Computed values

Crystal; Symmetry; Method; Remark; Result
tetragonal AgRh₂Y₃; P4/mmm; PBEsol; -; "second-order elastic constant C33 125.0 GPa; second-order elastic constant C44 36.34 GPa; direction-averaged Drude plasma frequency 4.772 eV; Drude plasma frequency for light polarized in the basal plane 4.926 eV; intraband plasma frequency ωp (E ∥ c) 4.448 eV; product of resistivity and electron mean free path, averaged over directions 12.81 10⁻¹⁶ Ω m²"
orthorhombic ordered Al₀.₅Ga₀.₅P; Pmn2₁; LDA (VWN); doubtful: it includes the strain energy of another functional's geometry; energy relative to the composition-weighted average of AlP and GaP in their P42/mnm forms 4.397 meV/atom